Simulation summary

The ligand transfer F* + Zn(CH3)2 → CH3* + ZnF(CH3), which hands CH3 to a top Al atom (originally bonded to 2 O and 2 F) on amorphous Al2O3 with 7.2 F per nm² (1.11 nm² cell) was studied in ωB97M-V//r2SCAN+rVV10 (remark: r2SCAN+rVV10 missed its lab check on barriers; a more strongly bound state lies off this path; one patch of a glass that a learned potential made; the surface is metastable, as it has a lower form), where its overall barrier including desorption (largest rise from any state to a later one) equals 1.72 eV.

outward H diffusion at Al3Ta(110) (Al-terminated) (1.4 × 10¹⁴ H atoms/cm², migration from the most favorable site 2.15–5 Å deep to the most favorable one no deeper than 2.15 Å) was studied in r2SCAN+rVV10 on rescaled rev-vdW-DF2 geometries (remark: not checked against measurements), where its zero-point-exclusive overall barrier height equals 0.37 eV.